Computed values

| crystal | case | method | remark | result |
|---|---|---|---|---|
| amorphous SiO_x (x = 1.5) in a supercell of composition Si$_{44}$O$_{66}$ | reaction Si-Si + HF → Si-F + H-Si of one molecule with one Si-Si bond, at one 2.33 Å bond picked as typical, with the attacked Si bonded to 1 O and 3 Si, and the leaving Si to 3 O and 1 Si at angles of 105°, 110° and 115° to the bond, in the product | r2SCAN+rVV10 | the glass is a bond-switching model | distance from the attacked Si to the leaving Si 3.85 Å; distance from the attacked Si to the molecule's F 1.63 Å; distance from the molecule's F to the transferred H 4.21 Å; distance from the leaving Si to the transferred H 1.48 Å |
| a-SiC:H with 42 at.% H (modeled as Si$_{40}$C$_{44}$H$_{60}$) | reaction Si-Si + H2 → Si-H + H-Si of one molecule with one Si-Si bond, at one 2.4 Å bond picked for a low transition state, with the attacked Si bonded to 3 C and 1 Si, and the leaving Si to 3 C and 1 Si at angles of 96°, 101° and 118° to the bond, in the product | r2SCAN+rVV10 | the glass is a bond-switching model | distance from the attacked Si to the leaving Si 3.50 Å; distance from the attacked Si to the molecule's attacking H 1.48 Å; distance from the molecule's attacking H to the transferred H 3.93 Å; distance from the leaving Si to the transferred H 1.47 Å |